Calculated properties

r2SCAN run on Al₃TaZr₄ in I4/mcm, tetragonal finished: mean Bader charge (Zr) = 0.96 e, mean Bader charge (Ta) = -0.40 e, mean Bader charge (Al) = -1.15 e
r2SCAN run on Ca₂IrO₆Y in P2₁/c, monoclinic finished: calculated band gap with spin-orbit coupling = 0.00 eV
r2SCAN+rVV10 run on C₈H₈Br₂ in P2₁/c, monoclinic finished: mean Bader basin volume (C) = 10.3 Å³, mean Bader basin volume (H) = 6.2 Å³, mean Bader basin volume (Br) = 34.2 Å³
r2SCAN+rVV10 run on SbSeU in P4/nmm, tetragonal finished: reflectance (450 nm) = 35 %, reflectance (550 nm) = 29 %, reflectance (633 nm) = 39 %, reflectance (650 nm) = 43 %
r2SCAN run on Co₂GeNi in I4/mmm, tetragonal finished: site moments (Co) = 1.67 μB, site moments (Ni) = 0.52 μB, site moments (Ge) = -0.05 μB
r2SCAN run on La₄NO₃ in Cmmm, orthorhombic finished: field gradient Vzz (N) = -0.13 ×10²¹ V/m², field gradient's asymmetry (N) = 0.28, quadrupole coupling size (N) = 0.063 MHz, highest NQR line (N) = 0.051 MHz
r2SCAN run on Au₃Ca₂Ga₄Mg in P4̄m2, tetragonal finished: nearest neighbours (Au–Ga) = 2.52 Å, nearest neighbours (Mg–Ga) = 2.70 Å, nearest neighbours (Ca–Au) = 3.22 Å
r2SCAN run on CuMoPd₄ in Pmmm, orthorhombic finished: interband ε2 (3 eV) = 16, interband ε2 (5 eV) = 5.5